We ran r2SCAN on a Ga atom (bonded to 4 O; 3.74 Å from the defect) at an O vacancy holding one H (charge +1; as H on metal; the missing O was bonded to 2 Ga and 1 Zn; nearest metals Ga at 1.6 Å, Zn at 1.9 Å, Ga at 2.1 Å, Zn at 3.4 Å and Zn at 3.7 Å) in a-GaZnO (Ga:Zn = 2:1) (remark: not checked against measurements; a learned potential made the glass; without the cell's charged background, about 0.2 eV higher per unit of positive charge; with the core hole its sign may differ) and found that its Ga 1s XPS binding energy shift (initial-state approximation) referenced to the mean of all Ga sites in the defect-free film is -0.21 eV and its defect-induced initial-state shift in the Ga 1s binding energy of the same atom is -0.29 eV. When a Ga atom (bonded to 4 O; 3.84 Å from the defect) at an O vacancy (charge 0; the missing O was bonded to 3 Ga; nearest metals Ga at 1.5 Å, Ga at 1.5 Å, Ga at 3.4 Å, Ga at 3.7 Å and Ga at 3.7 Å) in a-InGaO (In:Ga = 1:5) is calculated with r2SCAN (remark: not checked against measurements; a learned potential made the glass; includes a lasting rearrangement of the glass; with the core hole its sign may differ), the Ga 1s XPS binding energy shift (initial-state approximation) referenced to the mean of all Ga sites in the defect-free film is 0.64 eV and the defect-induced initial-state shift in the Ga 1s binding energy of the same atom is 0.55 eV. When a Ga atom (bonded to 4 O; 2.95 Å from the defect) at an O vacancy holding two H (charge +2; as one H on metal and a hydroxyl; the missing O was bonded to 3 Ga; nearest metals Ga at 2.0 Å, Ga at 2.1 Å, Ga at 2.3 Å, Ga at 2.8 Å and Ga at 3.1 Å) in a-InGaO (In:Ga = 1:2) is calculated with r2SCAN (remark: not checked against measurements; a learned potential made the glass; without the cell's charged background, about 0.2 eV higher per unit of positive charge; with the core hole its sign may differ), the Ga 1s XPS binding energy shift (initial-state approximation) referenced to the mean of all Ga sites in the defect-free film is 0.28 eV and the defect-induced initial-state shift in the Ga 1s binding energy of the same atom is 0.18 eV. When a Ga atom (bonded to 5 O; 3.94 Å from the defect) at interstitial H (charge -1; as H on metal; nearest metals In at 1.8 Å, Ga at 1.9 Å, Ga at 2.3 Å, In at 2.6 Å and Ga at 3.7 Å) in amorphous In-Ga-Zn oxide (In:Ga:Zn = 3:2:1) is calculated with r2SCAN (remark: not checked against measurements; a learned potential made the glass; usually not the lowest form at this charge; includes a lasting rearrangement of the glass; without the cell's charged background, about 0.2 eV higher per unit of positive charge; with the core hole its sign may differ), the Ga 1s XPS binding energy shift (initial-state approximation) referenced to the mean of all Ga sites in the defect-free film is -0.37 eV and the defect-induced initial-state shift in the Ga 1s binding energy of the same atom is 0.11 eV. We ran r2SCAN on a Ga atom (bonded to 4 O; 3.46 Å from the defect) at an O vacancy holding one H (charge -1; as H on metal; the missing O was bonded to 3 Ga; nearest metals Ga at 1.5 Å, Ga at 1.7 Å, Ga at 2.0 Å, Ga at 3.1 Å and Ga at 3.3 Å) in amorphous Ga2O3 (remark: not checked against measurements; a learned potential made the glass; metals trap two of the electrons; without the cell's charged background, about 0.2 eV higher per unit of positive charge; with the core hole its sign may differ) and found that its Ga 1s XPS binding energy shift (initial-state approximation) referenced to the mean of all Ga sites in the defect-free film is 0.06 eV and its defect-induced initial-state shift in the Ga 1s binding energy of the same atom is -0.01 eV. We ran r2SCAN on a Ga atom (bonded to 4 O; 3.16 Å from the defect) at interstitial H (charge -1; as H on metal; nearest metals In at 1.8 Å, Zn at 1.9 Å, Zn at 2.5 Å, Zn at 3.0 Å and Zn at 3.0 Å) in amorphous In-Ga-Zn oxide (In:Ga:Zn = 1:3:6) (remark: not checked against measurements; a learned potential made the glass; usually not the lowest form at this charge; without the cell's charged background, about 0.2 eV higher per unit of positive charge; with the core hole its sign may differ) and found that its Ga 1s XPS binding energy shift (initial-state approximation) referenced to the mean of all Ga sites in the defect-free film is -0.17 eV and its defect-induced initial-state shift in the Ga 1s binding energy of the same atom is -0.08 eV. We ran r2SCAN on a Ga atom (bonded to 4 O; 2.66 Å from the defect) (the higher in shift of 2 such) at an O vacancy with two H 2.7 and 4.2 Å away (charge +2; as one H on metal and a hydroxyl; the missing O was bonded to 3 Ga; the metals nearest to the vacant site are Ga at 2.0 Å, Ga at 2.1 Å, Ga at 2.4 Å, Ga at 2.8 Å and Ga at 3.4 Å) in a-GaZnO (Ga:Zn = 5:1) (remark: not checked against measurements; a learned potential made the glass; without the cell's charged background, about 0.2 eV higher per unit of positive charge; with the core hole its sign may differ) and found that its Ga 1s XPS binding energy shift (initial-state approximation) referenced to the mean of all Ga sites in the defect-free film is 0.24 eV and its defect-induced initial-state shift in the Ga 1s binding energy of the same atom is 0.42 eV. We ran r2SCAN on a Ga atom (bonded to 5 O; to 6 O without the defect; 2.51 Å from the defect) at an O vacancy holding two H (charge +2; as one H on metal and a hydroxyl; the missing O was bonded to 1 In and 2 Ga; nearest metals Ga at 1.9 Å, In at 2.1 Å, Ga at 2.5 Å, In at 3.1 Å and Ga at 3.5 Å) in amorphous In-Ga-Zn oxide (In:Ga:Zn = 2:3:1) (remark: not checked against measurements; a learned potential made the glass; without the cell's charged background, about 0.2 eV higher per unit of positive charge; with the core hole its sign may differ) and found that its Ga 1s XPS binding energy shift (initial-state approximation) referenced to the mean of all Ga sites in the defect-free film is 0.50 eV and its defect-induced initial-state shift in the Ga 1s binding energy of the same atom is 0.63 eV.